Computed values

formula & space group & case & method & remark & result & experimental value \\
\hline
vanadium sulfide V2S3 & #167 & - & r²SCAN-L & - & DOS within ~0.2 eV of E_F 0.711 states/eV per atom & - \\
CsCl-type AsU & - & - & PBEsol+SOC & - & DOS within ~0.2 eV of E_F 2.491 states/eV per atom; highest spin moment of any atom 2.126 Bohr magnetons; highest atom-resolved orbital moment m_L in absolute value 1.777 Bohr magnetons & AsU (phase not stated): ordered moment 1.93 μB (for U, 78 K, type I antiferromagnetic structure, neutron diffraction) \\
intermetallic SrMgGa4 & #187 & - & rSCAN & - & DOS within ~0.2 eV of E_F 0.244 states/eV per atom & - \\
nickel palladium silicide NiPd5Si3 & #119 & -0.5% [100] uniaxial strain & DFT-r2SCAN & - & DOS within ~0.2 eV of E_F 0.464 states/eV per atom; energy difference ΔE with respect to the unstrained lattice 0.238 meV atom⁻¹; uniaxial stress (tension positive) -0.839 GPa & - \\
calcium magnesium rhodium oxide Ca2MgRhO6 & #148 & biaxially strained by -1.2% in the (0001) plane & DFT-PBEsol & not the ground state & DOS within ~0.2 eV of E_F 0.538 states/eV per atom; DOS spin polarization near E_F 6.44 %; highest spin moment of any atom 0.990 Bohr magnetons & - \\
tungsten molybdenum rhenium sulfide WMo2ReS8 & - & two-dimensional (2D) nanosheet & DFT (LDA) & - & DOS within ~0.2 eV of E_F 0.378 states/eV per atom & - \\
FeCuGa2 & P4/mmm & -2.4% uniaxial strain along [001] & DFT-PBEsol & - & DOS within ~0.2 eV of E_F 0.562 states/eV per atom; mean Fermi velocity ⟨v_F⟩ 4.166 10⁵ m/s; DOS spin polarization near E_F -31.55 %; highest spin moment of any atom 1.445 Bohr magnetons; magneto-crystalline anisotropy energy per atom (positive values indicate an easy axis) 0.045 meV atom⁻¹; volumetric magnetocrystalline anisotropy K_mc (positive for easy axis, negative for easy plane) 0.580 MJ/m³ & - \\
intermetallic LaYMn2Al6 & #225 & - & DFT-PBEsol & - & DOS within ~0.2 eV of E_F 0.379 states/eV per atom; G_H 52.01 GPa; Young's modulus E in the Hill approximation 131.5 GPa; elastic tensor component C11 245.6 GPa; elastic tensor component C12 16.49 GPa; elastic tensor component C44 28.70 GPa & - \\
hafnium tantalum germanide HfTa2Ge2 & #127 & +2% [110] uniaxial strain & r²SCAN+SOC & - & DOS within ~0.2 eV of E_F 0.240 states/eV per atom & - \\
intermetallic IrMn3Ag2 & #6 & biaxially strained by -3% in the (001) plane & DFT-HSE06 & - & DOS within ~0.2 eV of E_F 0.391 states/eV per atom; DOS spin polarization near E_F -16.49 %; highest spin moment of any atom 4.515 Bohr magnetons & - \\
epsilon-Cu3Sn & #59 & [010]–[100] shear strain: +1.5% & DFT-PBEsol & - & DOS within ~0.2 eV of E_F 0.267 states/eV per atom; energy difference ΔE with respect to the unstrained lattice 0.662 meV atom⁻¹; tangential stress 0.980 GPa & - \\
Ti4AgAl5 & P4/mmm & +1.6% uniaxial strain along [001] & DFT-r2SCAN & - & DOS within ~0.2 eV of E_F 0.653 states/eV per atom; energy difference ΔE with respect to the unstrained lattice 1.398 meV atom⁻¹; uniaxial stress (tension positive) 1.778 GPa & - \\
intermetallic IrPt5 & #12 & P = 16 GPa & DFT-r2SCAN & - & DOS within ~0.2 eV of E_F 1.389 states/eV per atom & - \\
BIn3N3P & #8 & - & DFT-PBEsol & - & DOS within ~0.2 eV of E_F 0.127 states/eV per atom & - \\
PtNi2CuAl4 & P4mm & - & PBEsol+SOC & - & DOS within ~0.2 eV of E_F 0.329 states/eV per atom & - \\
L12-ordered Au3Cu & - & biaxially strained by +2% in the (110) plane & DFT (LDA) & doubtful & DOS within ~0.2 eV of E_F 0.330 states/eV per atom; mean Fermi velocity ⟨v_F⟩ 8.351 10⁵ m/s & - \\
AlAs3Ga3N & #25 & - & PBEsol+D3 & - & DOS within ~0.2 eV of E_F 0.032 states/eV per atom & - \\
intermetallic RhCo6 & #12 & +1.5% biaxial strain in (001), no Poisson relaxation & DFT-r2SCAN & - & DOS within ~0.2 eV of E_F 0.745 states/eV per atom; DOS spin polarization near E_F -59.73 %; highest spin moment of any atom 1.980 Bohr magnetons; energy difference ΔE with respect to the unstrained lattice 6.885 meV atom⁻¹; direction-averaged in-plane stress σ_ip (positive for tension) 6.651 GPa & - \\
NiAs-type AlAs & #194 & -1% [0001] uniaxial strain & OFR2 & - & DOS within ~0.2 eV of E_F 0.168 states/eV per atom; mean Fermi velocity ⟨v_F⟩ 7.010 10⁵ m/s; energy difference ΔE with respect to the unstrained lattice 0.659 meV atom⁻¹; uniaxial stress (tension positive) -1.117 GPa & - \\
intermetallic NbMoRuIr & #216 & - & DFT-PBEsol & - & DOS within ~0.2 eV of E_F 1.654 states/eV per atom; mean Fermi velocity ⟨v_F⟩ 2.513 10⁵ m/s; DOS spin polarization near E_F -7.20 %; highest spin moment of any atom 0.155 Bohr magnetons & - \\
barium magnesium copper phosphide BaMgCu2P2 & #164 & biaxially strained by -3% in the (10-10) plane & DFT-HSE06 & - & DOS within ~0.2 eV of E_F 0.025 states/eV per atom & - \\
intermetallic FePt3 & #166 & - & DFT-r2SCAN & - & DOS within ~0.2 eV of E_F 0.839 states/eV per atom; mean Fermi velocity ⟨v_F⟩ 4.857 10⁵ m/s; DOS spin polarization near E_F -20.43 %; G_H 77.57 GPa; Young's modulus E in the Hill approximation 210.1 GPa; elastic tensor component C11 380.8 GPa & - \\
MnNiSSe & #25 & -1% [010] uniaxial strain & rev-vdW-DF2 & - & DOS within ~0.2 eV of E_F 0.550 states/eV per atom; mean Fermi velocity ⟨v_F⟩ 3.027 10⁵ m/s; energy difference ΔE with respect to the unstrained lattice 0.703 meV atom⁻¹; uniaxial stress (tension positive) -1.254 GPa & - \\
intermetallic Ni3AuIn2 & #191 & biaxially strained by -2.4% in the (0001) plane & TPSS & - & DOS within ~0.2 eV of E_F 0.784 states/eV per atom; energy difference ΔE with respect to the unstrained lattice 18.37 meV atom⁻¹; direction-averaged in-plane stress σ_ip (positive for tension) -7.466 GPa & - \\